Computed values

H loss from Si2H6* to give SiH3SiH2* and H* on the Si-terminated (10-12) facet of NbSi2 already carrying 6.5 Br adatoms per nm², 1.53 nm² cell
functional: r²SCAN+rVV10//rev-vdW-DF2
remark: the same calculation in rev-vdW-DF2 missed its lab check on clean surfaces' barriers; the saddle has no imaginary mode on a rigid slab; the surface itself rearranges; any barrier to entering the layer is left out; DFT didn't follow the whole path
TS energy vs. gas-phase reactant: 0.37 eV